First-principles data

When the C_i–Cl_Cu defect pair in Cu (Fm$\bar{3}$m, cubic) (108-site supercell, pair distance 2.74 Å, no shared host neighbors, C coordinated to 5 Cu) is calculated with r2SCAN meta-GGA, the relaxation volume difference ΔΩ$_{rel}$ (pair minus sum of isolated defects) is 1.9 Å^3, the maximum host-atom displacement is 0.31 angstrom, the C Bader charge is -0.82 e, the nearest C–Cu separation is 1.86 angstrom, the Cl Bader charge is -0.60 e and the nearest Cl–Cu separation is 2.28 angstrom.
We ran r2SCAN meta-GGA on the O-S pair (interstitial O and S off-centre on a vacant Al site) in Al (Fm-3m) (108-site supercell, 2.79 Å apart, sharing no host neighbours, O beside 3 Al, S beside 3 Al) and found that its relaxation volume difference ΔΩ$_{rel}$ (pair minus sum of isolated defects) is 2.6 Å^3, its maximum host-atom displacement is 0.16 angstrom, its O Bader charge is -1.75 e, its nearest O–Al separation is 1.79 angstrom, its S Bader charge is -1.76 e and its nearest S–Al separation is 2.32 angstrom.
We ran r2SCAN meta-GGA on interstitial N paired with Ti substituting for Ir in Ir (Fm$\bar{3}$m, cubic) (108-site supercell, pair distance 1.87 Å, no shared host neighbors, N coordinated to 3 Ir) and found that its relaxation volume difference ΔΩ$_{rel}$ (pair minus sum of isolated defects) is -0.7 Å^3, its maximum host-atom displacement is 0.24 angstrom, its Ti Bader charge is 1.64 e, its nearest Ti–Ir separation is 2.59 angstrom, its offset Δr(Ti) from the lattice site is 0.19 angstrom and its N Bader charge is -0.98 e.